Calculated properties

cubic Rh₃Sn (space group No. 221)
functional: PBE
magnetic moment per atom: 0.00 Bohr magnetons per atom

monoclinic Ba₂CoAs₂ (space group No. 12)
functional: r2SCAN
heat of formation: -0.93 eV per atom

rhombohedral ScHfCoAs₂ (space group No. 160)
functional: r2SCAN
volume: 18.1 A^3/atom

monoclinic K₃BiBr₆ (space group No. 14)
functional: r²SCAN+rVV10
mass density: 3.80 g/cm^3
cohesive energy Ec: 2.96 eV per atom

orthorhombic Ag₂Fe₃O₂F₇ (space group No. 46)
functional: r²SCAN+U
heat of formation: -1.99 eV per atom

KInSnTe4 (space group I-4)
functional: r2SCAN
magnetic moment per atom: 0.00 Bohr magnetons per atom

monoclinic SrB₂O₄ (space group No. 14), share: 50
functional: PBE0 with 50% exact exchange
PBE0 band gap with 50% exact exchange: 11.44 eV

cubic U₄Ir₇Be₆ (space group No. 229), nonmagnetic calculation
functional: r2SCAN
heat of formation: -0.44 eV per atom